First-principles data

formula; space group; system; theory; remark; result
the reaction Hf(CpH)(NH2)* → Hf(CpH)* + NH2* on Hf/N-terminated HfN(100); -; -; harmonic transition-state theory on rev-vdW-DF2; this method missed its lab check on barriers; "log10(k1/s⁻¹), forward step, T = 200 °C -0.1; log10(k1/s⁻¹), forward step, T = 300 °C 2.1; log10(k1/s⁻¹), forward step, T = 400 °C 3.7; log10 kb (s⁻¹ per site, unit coverages) at 300 °C 11.4"
bare Au(111) following fluorine adsorption, 20.6 × 10¹⁴ cm⁻² F added; -; reaction HF(g) → F(surface) + 1/2 H2(g), surface area of 0.87 nm² per cell; r²SCAN+rVV10; "this method missed its lab check; a rebuilt layer, which a real surface needn't reach"; mean ΔE_rxn from zero up to this coverage 1.10 eV
ordered Hf₀.₅Zr₀.₅O₂; Pc, monoclinic; complex of a F dopant on an O site and a La dopant on a Hf site, polar orthorhombic phase, Hf and Zr in alternate (001) planes, charge -1, spin 1/2, on the O site with 1 Hf and 2 Zr at a mean 2.11 Å, about C1 symmetry, nucleus: O with 2 Zr at 2.06 to 2.23 Å, 1 Hf at 2.15 Å and 1 La at 2.82 Å, 2.23 Å from the atom with the most spin; PBEsol on HSE06 geometries; -; "¹⁷O Fermi contact term -2.99 MHz; A_dip(¹⁷O) (A∥ = A_iso + 2A_dip) -3.94 MHz; ¹⁷O CQ 0.94 MHz; net unpaired spin inside the atomic Voronoi polyhedron 0.054 electrons"
gaseous CrO2(NEtMe)2⁺; -; doublet, cation of: bis(ethylmethylamido)dioxochromium; ωB97X-D3(BJ); -; "Hirshfeld charge q(Cr) 0.72 e; Hirshfeld net atomic charge on each oxygen -0.28 e; Hirshfeld charge on each ethylmethylamido ligand 0.42 e; net Hirshfeld spin population at the Cr site -0.61; Hirshfeld atomic spin population of each O 0.04; Hirshfeld spin population on each ethylmethylamido ligand 0.77"
amorphous mixed oxide of indium, gallium and zinc in the atomic proportions 3:2:1; -; In atom (bonded to 5 O at 2.08 to 2.24 Å), defect-free quenched configuration #6; HSE06 on r²SCAN geometries; "such values missed their lab check, which had only other elements; a learned potential made the glass"; QCC C_Q for In-115 -115 MHz
zinc blende ZnTe; -; F dopant on a Te site, off-centre F configuration, q = +1, n_def = 1 × 10^20 cm^-3, phonon–electron scattering omitted; r²SCAN + T-matrix and Boltzmann transport; "this method missed its lab check on dopants that give free carriers; the defect's scattering is probably a little low"; "mean defect-induced phonon scattering rate at 0.5 THz 0.91 ns⁻¹; mean defect-induced phonon scattering rate at 1 THz 31 ns⁻¹; mean defect-induced phonon scattering rate at 1.5 THz 75 ns⁻¹; mean defect-induced phonon scattering rate at 2 THz 81 ns⁻¹"
ZnInGaO₄; R3m, rhombohedral; B dopant on an In site, ordered model, defect charge +3, 1 unpaired electron, B relaxed off-centre, carriers not scattering phonons, 1·10²⁰ defects/cm³, direction-averaged value; PBEsol (partly with r²SCAN force constants) + T-matrix and Boltzmann transport; "the same calculation in r2SCAN missed its lab check on dopants that give free carriers; the defect's scattering is probably a little low; leaves out scattering by the defect's spin or reorientation; the real, disordered material conducts heat much less well"; "300 K lattice thermal conductivity with phonon MFPs boundary-limited to 20 nm 4.01 W m-1 K-1; 300 K lattice thermal conductivity with phonon MFPs boundary-limited to 100 nm 6.03 W m-1 K-1; 300 K lattice thermal conductivity with phonon MFPs boundary-limited to 1000 nm 9.35 W m-1 K-1"
wurtzite AlN; -; complex of a Mg dopant on an Al site and a Si dopant on an Al site, charge state 0, C1 symmetry; PBEsol at r²SCAN's lattice; -; mean separation of the defect's silicon atom from 4 neighbouring nitrogen atoms 1.775 Å